First-principles data

r2SCAN+D3(BJ) gives the (100) surface of B5As3Sb2 (C2) (15.7 Å film) a computed min. direct gap of 0.563 eV.